We ran HSE06-D3(BJ)//r²SCAN+rVV10 on HfCl4 adsorbed on a full inhibitor layer of (dimethylamino)trimethylsilane (bound by SiMe3(NMe2) + H* → SiC3H9* + C2H7N; 2.5 per nm²) on α-cristobalite SiO2(101) with 4.9 single silanols per nm² (1.63 nm² cell) (remark: not checked against measurements) and found that its molecular ΔE_ads (negative for binding) is -0.50 eV.

We ran r²SCAN+rVV10 on Mo(CO)6 adsorbed on a full inhibitor layer of trimethoxy(phenyl)silane (bound by SiPh(OMe)3 + H* → SiC8H11O2* + CH4O; 1.8 per nm²), less one molecule per cell, on amorphous Al₂O₃ surface with an OH density of 7.2 nm⁻² (1.11 nm² cell) (remark: not checked against measurements; one patch of a glass that a learned potential made; the slab has a lower form) and found that its molecular ΔE_ads (negative for binding) is -0.79 eV.

We ran RPBE//r²SCAN+rVV10 on tricarbonyl(trimethylenemethane)ruthenium adsorbed on W(110)-(2×1)-O (0.5 ML, threefold hollow sites) (1.13 nm² cell) (remark: not checked against measurements; a bond of the adsorbed molecule is much longer than in the gas; a lower, reacted state exists) and found that its molecular ΔE_ads (negative for binding) is 1.39 eV.

When Si(NCO)4 adsorbed on a full inhibitor layer of butanethiol (bound by BuSH → C4H9S* + ½ H2; 6.1 per nm²), less one molecule per cell, on bare Cu(111) (1.48 nm² cell) is calculated with optB88-vdW//r²SCAN+rVV10 (remark: not checked against measurements), the molecular ΔE_ads (negative for binding) is -0.95 eV.

When tris(methylcyclopentadienyl)yttrium adsorbed on a full inhibitor layer of (dimethylamino)trimethylsilane (bound by SiMe3(NMe2) + H* → SiC3H9* + C2H7N; 2.5 per nm²), less one molecule per cell, on amorphous HfO₂ surface with an OH density of 6.7 nm⁻² (1.19 nm² cell) is calculated with rev-vdW-DF2//r²SCAN+rVV10 (remark: not checked against measurements; one patch of a glass that a learned potential made), the molecular ΔE_ads (negative for binding) is -0.87 eV.

When tetrakis(dimethylamido)hafnium adsorbed on a full inhibitor layer of (dimethylamino)trimethylsilane (bound by SiMe3(NMe2) → SiC5H14N* + ½ H2; 2.2 per nm²), less one molecule per cell, on bare ruthenium(101̄0) (0.92 nm² cell) is calculated with optB88-vdW//r²SCAN+rVV10 (remark: not checked against measurements; crowded by its periodic images; its electronic state is in doubt; r2SCAN+rVV10's magnetism here may be an artefact), the molecular ΔE_ads (negative for binding) is -1.45 eV.

When bis(acetylacetonato)dicarbonylruthenium adsorbed on a full inhibitor layer of aniline (bound by aniline → C6H6N* + ½ H2; 4.5 per nm²), less one molecule per cell, on TiN (100), bare (1.78 nm² cell) is calculated with rev-vdW-DF2//r²SCAN+rVV10 (remark: not checked against measurements), the molecular ΔE_ads (negative for binding) is -0.64 eV.

When tricarbonyl(trimethylenemethane)ruthenium adsorbed on a full inhibitor layer of bis(dimethylamino)dimethylsilane (bound by SiMe2(NMe2)2 → SiC4H12N* + C2H6N*; 1.3 per nm²), less one molecule per cell, on bare C54-TiSi2(001) (1.57 nm² cell) is calculated with r²SCAN+rVV10 (remark: not checked against measurements; includes a rearrangement of the surface; the adsorbed molecule has taken so much charge that it has all but reacted; the slab has a lower form), the molecular ΔE_ads (negative for binding) is -3.15 eV.

We ran HSE06-D3(BJ)//r²SCAN+rVV10 on MoCl5 adsorbed on a full inhibitor layer of (dimethylamino)trimethylsilane (bound by SiMe3(NMe2) + H* → SiC3H9* + C2H7N; 3.3 per nm²), less one molecule per cell, on Si₀.₅Ge₀.₅(100) with Si-OH and Ge-H on every dimer, zigzagging between the two sides of the row (1.22 nm² cell) (remark: not checked against measurements; an electron may have moved between the precursor and the surface; its electronic state is in doubt; one random arrangement of the alloy) and found that its molecular ΔE_ads (negative for binding) is -1.13 eV.

When bis(ethylbenzene)molybdenum adsorbed on distorted cubic TaN(100), bare (1.54 nm² cell) is calculated with optB88-vdW//r²SCAN+rVV10 (remark: not checked against measurements; a structure isn't fully relaxed; its electronic state is in doubt; the adsorbed molecule has a nearly broken bond; the ideal slab's distortion is peculiar to this cell), the molecular ΔE_ads (negative for binding) is -1.47 eV.

When tricarbonyl(trimethylenemethane)ruthenium adsorbed on a full inhibitor layer of (dimethylamino)trimethylsilane (bound by SiMe3(NMe2) → SiC5H14N* + ½ H2; 1.9 per nm²) on bare iridium(111) (1.59 nm² cell) is calculated with rev-vdW-DF2//r²SCAN+rVV10 (remark: not checked against measurements; it binds more strongly between the inhibitors), the molecular ΔE_ads (negative for binding) is -0.53 eV.

When MoO2Cl2 adsorbed on bare rhodium(111) (0.99 nm² cell) is calculated with RPBE//r²SCAN+rVV10 (remark: not checked against measurements; its electronic state is in doubt; r2SCAN+rVV10's magnetism here may be an artefact), the molecular ΔE_ads (negative for binding) is -0.28 eV.

We ran rev-vdW-DF2//r²SCAN+rVV10 on (1-ethyl-1,4-cyclohexadiene)(ethylbenzene)ruthenium adsorbed on Cl-terminated Si(100)-(2×1), one Cl per surface dimer atom (1.18 nm² cell) (remark: not checked against measurements; an electron probably moves on adsorption; crowded by its periodic images) and found that its molecular ΔE_ads (negative for binding) is -0.68 eV.

We ran optB88-vdW//r²SCAN+rVV10 on bis(ethylcyclopentadienyl)ruthenium adsorbed on NiAl (110), bare (0.92 nm² cell) (remark: not checked against measurements; crowded by its periodic images) and found that its molecular ΔE_ads (negative for binding) is -1.09 eV.

We ran rev-vdW-DF2//r²SCAN+rVV10 on tetrakis(dimethylamido)hafnium adsorbed on a full inhibitor layer of pyridine (bound by pyridine → pyridine*; 1.9 per nm²), less one molecule per cell, on disordered RuO2 layer on Ru(0001), with 3.8 OH per nm² (a model of ruthenium's native oxide) (1.57 nm² cell) (remark: not checked against measurements; its electronic state is in doubt; one patch of a glass that a learned potential made) and found that its molecular ΔE_ads (negative for binding) is -1.70 eV.

We ran HSE06-D3(BJ)//r²SCAN+rVV10 on H2 adsorbed on AlN(0001) with 0.75 ML NH₂ and 0.25 ML NH₃ on the surface Al atoms, after the reaction N-H* + MoOF₄ → N-MoOF₃* + HF (1.00 nm² cell) (remark: not checked against measurements; the polar slab has an unscreened field; the precursor's own reaction is doubtful; the reference surface relaxed to a lower form) and found that its molecular ΔE_ads (negative for binding) is -0.07 eV.

We ran HSE06-D3(BJ)//r²SCAN+rVV10 on bis(ethylcyclopentadienyl)ruthenium adsorbed on a full inhibitor layer of butanethiol (bound by BuSH + OH* → C4H9S* + H2O; 4.1 per nm²), less one molecule per cell, on amorphous MoO3 with 4.1 OH per nm² (a model of molybdenum's native oxide) (1.46 nm² cell) (remark: not checked against measurements; one patch of a glass that a learned potential made) and found that its molecular ΔE_ads (negative for binding) is -0.83 eV.

We ran r²SCAN+rVV10 on H2 adsorbed on Cu2O(100) with 5.6 bridging OH per nm² (a model of copper's native oxide), carrying the product of O-H* + MoO2(acac)2 → O-MoO2(acac)* + Hacac (1.43 nm² cell) (remark: not checked against measurements; the precursor's own reaction is doubtful) and found that its molecular ΔE_ads (negative for binding) is -0.12 eV.

When (cyclopentadienyl)tris(dimethylamido)hafnium adsorbed on bare platinum(111) (1.07 nm² cell) is calculated with optB88-vdW//r²SCAN+rVV10 (remark: not checked against measurements; its electronic state is in doubt), the molecular ΔE_ads (negative for binding) is -2.70 eV.

We ran rev-vdW-DF2//r²SCAN+rVV10 on tricarbonyl(trimethylenemethane)ruthenium adsorbed on a full inhibitor layer of (dimethylamino)trimethylsilane (bound by SiMe3(NMe2) + H* → SiC3H9* + C2H7N; 2.8 per nm²) on Co native oxide surface model: wurtzite CoO(0001), 5.7 OH/nm², all bridging (1.40 nm² cell) (remark: not checked against measurements; this method nearly closes the oxide's gap) and found that its molecular ΔE_ads (negative for binding) is -0.33 eV.

We ran rev-vdW-DF2//r²SCAN+rVV10 on bis(ethylcyclopentadienyl)ruthenium adsorbed on a full inhibitor layer of butanethiol (bound by BuSH + OH* → C4H9S* + H2O; 5.5 per nm²), less one molecule per cell, on hydroxylated wz-ZnO(0001) slab with a bridging OH surface density of 5.6 nm⁻² (1.44 nm² cell) (remark: not checked against measurements; the polar slab has an unscreened field) and found that its molecular ΔE_ads (negative for binding) is -0.51 eV.

We ran optB88-vdW//r²SCAN+rVV10 on bis(ethylcyclopentadienyl)ruthenium adsorbed on a full inhibitor layer of (dimethylamino)trimethylsilane (bound by SiMe3(NMe2) + H* → SiC3H9* + C2H7N; 2.5 per nm²) on amorphous Si₂N₂O (1.7 NH₂/nm², 3.4 OH/nm², 3.4 NH/nm²) (1.18 nm² cell) (remark: not checked against measurements; one patch of a glass that a learned potential made; the slab has a lower form) and found that its molecular ΔE_ads (negative for binding) is -0.88 eV.

When tetrakis(dimethylamido)titanium adsorbed on a full inhibitor layer of acetylacetone (enol) (bound by Hacac + OH* → C5H7O2* + H2O; 2.0 per nm²), less one molecule per cell, on amorphous TiO₂ surface with an OH density of 4.1 nm⁻² (1.46 nm² cell) is calculated with r²SCAN+rVV10 (remark: not checked against measurements; one patch of a glass that a learned potential made), the molecular ΔE_ads (negative for binding) is -0.91 eV.

When HfCl4 adsorbed on a full inhibitor layer of trimethoxy(propyl)silane (bound by Si(nPr)(OMe)3 → SiC6H15O3* + ½ H2; 1.4 per nm²) on bare Co(0001) (1.47 nm² cell) is calculated with r²SCAN+rVV10 (remark: not checked against measurements; the inhibitors move aside, over an unknown barrier), the molecular ΔE_ads (negative for binding) is -2.34 eV.